Calculated properties

DFT-r2SCAN predicts that recoil-free γ-ray resonance absorption by gold-197 in Nb6Pd5Au in Immm has a quadrupole splitting ΔEQ of Au of -1.37 mm/s, a zz component of the Au electric-field-gradient tensor in its principal axis system of -12.9 ×10²¹ V/m² and an asymmetry parameter of the electric field gradient at Au of 0.00. r2SCAN+rVV10 shifted to the HSE06 gap predicts that Cs8I3Br4 in C2/m has a computed absorption onset relative to the band gap of 0.20 eV, an absorption threshold for vertical transitions at α = 10 μm⁻¹ of 0.81 eV, a direct absorption coefficient at 589 nm of 3.5 per μm and an ideal PCE at 0.5 μm absorber thickness (direct transitions only) of 9.4 %. DFT-r2SCAN gives MgIr2B2 in Fddd a zz component of the Ir electric-field-gradient tensor in its principal axis system of 41.4 ×10²¹ V/m² and an asymmetry parameter of the electric field gradient at Ir of 0.31. r2SCAN + SOC gives Fr2LiMn3F12 in R-3 an orbital magnetic moment of manganese with spins along c of -0.003 Bohr magnetons. r2SCAN + SOC predicts that MnCo5Ge3 in P63/mcm has an orbital magnetic moment of manganese with spins along c of 0.015 Bohr magnetons and a Mn orbital magnetic moment (spin quantization axis along a) of 0.015 Bohr magnetons. r2SCAN with HSE06 band edges predicts that W on Ta's site in Ba3CdTa2O9 in P-3m1 (remark: further charges may be stable) has a zero-phonon transition energy for hole capture by the q = 0 defect of 4.02 eV, an E_rel (h⁺ capture at q = 0) of 0.94 eV, an average phonon energy for hole capture in charge state 0 of 80 meV, a Huang–Rhys factor (lower bound) for hole capture in the 0 charge state of 11.7, a classical hole capture barrier from the configuration coordinate diagram (initial charge 0) of 2.54 eV and a vertical emission energy for radiative hole capture by the 0 state of 3.08 eV. r2SCAN + SOC predicts that KGdSe4 in P4/nbm has a MAE/V of -0.35 MJ/m³ and a magnetic anisotropy ΔE of -0.35 meV per magnetic atom. r2SCAN+rVV10 with HSE06 band edges gives a vacancy on the sulfur sublattice in InAsS3 in Cmc21 (4a position (0, 0.08, 0.34), optimal growth conditions for forming this defect) a formation energy in the +1 charge state with the Fermi level at the valence band maximum of 0.81 eV. DFT-r2SCAN predicts that TiCu in P4mm has an electron population outside the atomic regions per formula unit of 0.10. DFT-r2SCAN predicts that Y2IrAuC in P4/mmm has a zz component of the Au electric-field-gradient tensor in its principal axis system of -9.34 ×10²¹ V/m², an asymmetry parameter of the electric field gradient at Au of 0.00, an absolute value of the nuclear quadrupole coupling constant of gold of 123 MHz and an Au NQR frequency ν_NQR (highest line) of 61.7 MHz. r2SCAN+rVV10 predicts that the B-terminated Mo2B(001)–Cr(110) interface (remark: this method failed its lab check) has a contact angle of 60 deg. DFT-HSE06 predicts that Cr2ZrTaO8 in Cmmm has a maximum absolute site-projected moment within Cr spheres of 2.51 Bohr magnetons and a maximum absolute site-projected moment within O spheres of 0.17 Bohr magnetons.